La2MnAlO6 (lanthanum manganese aluminum oxide) (P4/mmm, tetragonal) by r2SCAN+U → lanthanum 5d occupation number per atom 1.1, mean energy of the filled lanthanum 5d states measured from the Fermi level -5.05 eV, lanthanum 4f occupation number per atom 0.2, mean energy of the filled lanthanum 4f states measured from the Fermi level -4.02 eV, manganese 3d occupation number per atom 4.9, mean energy of the filled manganese 3d states measured from the Fermi level -4.73 eV
TaCrSi (tantalum chromium silicide) (P-62m, hexagonal) by r²SCAN (remark: metallic, and in good metals electrons carry most of the heat) → B/G ratio 1.75, longitudinal speed of sound 6.34 km s⁻¹, transverse sound velocity 3.61 km s⁻¹, Debye sound velocity vD 4.01 km s⁻¹, Debye temp. 499 K, minimum lattice contribution to the thermal conductivity 1.3 W/m·K
PdPt3 intermetallic (I4/mmm, tetragonal) by r²SCAN → average Bader charge of Pd 0.17 e, average Bader charge of Pt -0.06 e
Ni(UO2)2(PO4)2·12H2O (P-1, triclinic) by r2SCAN+U+rVV10 → energy above hull (E_hull) 0.0 meV atom⁻¹, ρ 3.25 g/cm3, formation energy per atom including spin-orbit coupling -1.642 eV/atom